With SevenNet-l3i5 (machine-learned potential), we obtain for Sc₂Ru₃Pt in R3̄m, no. 166 (remark: without LO-TO splitting) a highest phonon wavenumber at q = 0 (without LO–TO splitting) of 301 1/cm.
Calculations on Mg3Zn2S3Se2 in R3m with HSE06 yield a calculated VBM–CBM gap of 3.12 eV.
Calculations on Mg5Pd in P4/mmm with PBEsol yield a volume per atom of 20.1 A^3/atom.
Calculations on Mg₂Ge₂AsP₃ in C2, no. 5 with LDA (remark: doubtful) yield an electron effective mass m* of 0.36 m_e.
Calculations on TiAuZn₂ in Fm3̄m, no. 225 with PBEsol yield a C44 of 77.62 GPa, a ħω_p (directional average) of 3.692 eV, a direction-averaged ρλ of 11.91 10⁻¹⁶ Ω m², a Poisson's ratio (Voigt–Reuss–Hill average) of 0.356, a longitudinal wave velocity of the polycrystalline aggregate of 4.357 km s⁻¹ and a transverse elastic wave velocity in the polycrystal of 2.058 km s⁻¹.
With PBEsol, we obtain for Li2V2Se5S in P1 (remark: doubtful: it relaxed to a cell whose proportions differ from the given one's by over 8%) a volume per atom of 23.6 A^3/atom.
Calculations on half-Heusler HfIrAs with r²SCAN yield a heat of formation of -1.04 eV per atom.
Calculations on ScNbO₄ in Cmc2₁, no. 36 (+2.4% biaxial strain in the (001) plane) with HSE06 yield a volume per atom of 13.1 A^3/atom.
With r²SCAN+rVV10, we obtain for RhNiSb in P4/nmm, no. 129 an average DOS within approximately ±0.2 eV of the Fermi level of 0.156 states/eV per atom.
Calculations on eta-Mn₃N₂ (-1.6% uniaxial strain along [001]) with HSE06 yield a magnetization M of 0.00 μB/atom.
Calculations on NaLiSrSe₂ in P3m1, no. 156 with AFQMC yield a cohesive energy of the solid of 3.626 eV per atom.
With r²SCAN, we obtain for YAlF₆ in Fm3̄m, no. 225 (remark: without LO-TO splitting) a highest phonon wavenumber at q = 0 (without LO–TO splitting) of 660 1/cm.
With evGW@r²SCAN, we obtain for CuScTe₂ in R3m, no. 160 a calculated minimum direct band gap of 1.853 eV.
Calculations on MgPb₄Se₂Te₃ in R3m, no. 160 with PBEsol yield a heat of formation of -0.32 eV per atom.
Calculations on Sb₂S₂Te in R3m, no. 160 with r²SCAN+SOC yield a calculated VBM–CBM gap of 0.49 eV.
With r²SCAN, we obtain for Si₂CGe in P3m1, no. 156 (remark: without LO-TO splitting) a highest phonon wavenumber at q = 0 (without LO–TO splitting) of 771 1/cm.